CuAuLi8 in I41/a by WC (remark: doubtful: it includes the strain energy of another functional's geometry) -> mixing energy relative to AuLi4 and CuLi4 in the I4/m structure 0.391 meV/atom